Simulation summary

Within HSE06, Zn_Si in 3C-silicon carbide (3C polytype, charge -1, spin 1/2, about C3v symmetry, nucleus: Si with 4 C at 1.88 to 1.89 Å, 3.43 Å from the atom with the most spin, mean of 3 alike) (remark: the isotropic part lacks core polarization) is found to have a ²⁹Si A-tensor principal component of least magnitude of 2.68 MHz, a ²⁹Si principal hyperfine coupling constant (intermediate in magnitude) of 3.49 MHz and a largest-magnitude principal value of the ²⁹Si hyperfine tensor of 3.69 MHz.

A C atom (in C3H9Si; bonded to 3 H and Si; one of 3 alike) of reacted SiMe3F (split into C3H9Si (on O) and F (on Hf)) on bare monoclinic-phase HfO2 (-111) substrate (θ = 0.76 nm⁻²) was studied in PBEsol ΔSCF on r²SCAN+rVV10 geometries (remark: not checked against measurements; other products may be lower), where its core-level C 1s binding-energy shift (relative to C bonded to 3 H and Si in gaseous SiMe3F) equals -0.89 eV.

A surface Y atom (bonded to 5 O, and to N of the adsorbate; 1.3 Å below the adsorbate-free surface's top heavy atom; one of 2 alike) beside the adsorbed product of the step O-H* + Ti(NMe2)4 → O-Ti(NMe2)3* + HNMe2 on hydroxylated bixbyite Y2O3(111), with 3.1 bridging OH per nm² (coverage 0.52 per nm²) was studied in r²SCAN ΔSCF on r²SCAN+rVV10 geometries (remark: its lab check passed, but had no case like this; the product may have lower forms; less sure for a transition metal in a compound), where its yttrium 3d5/2 core-electron binding energy shift (ΔCEBE) from the same level in the substrate equals 0.13 eV, its Y 3d5/2 BE shift from the substrate line (initial-state part only) equals 0.16 eV and its screening component of the substrate-referenced yttrium 3d5/2 binding-energy shift equals -0.03 eV.

Within HISS, O vacancy close to the Si(110)/SiO2 interface (2.6 Å from interface 2 in a-SiO2, coordinated by 2 Si) (remark: one site in one model; one charge is only metastable; its rebonding leaves an atom further out short of a bond; the same calculation in HSE06 missed its lab check) is found to have a (+2/0) charge transition level above the Si VBM of -0.27 eV.